Calculated properties

the reaction Ir(CH2CHCH2)3* → Ir(CH2CHCH2)2(CH2CCH2)* + H* on Ir(111) precovered with 3.1 CH2CHCH2 per nm², 1.61 nm² cell; harmonic transition-state theory on r²SCAN+rVV10//rev-vdW-DF2 (remark: the same calculation in rev-vdW-DF2 missed its lab check on clean surfaces' barriers; may be too fast, as any rise to the separated fragments isn't counted); lg(k_fwd/s⁻¹) at 200 °C: 7.9; lg(k_fwd/s⁻¹) at 300 °C: 9.0; lg(k_fwd/s⁻¹) at 400 °C: 9.7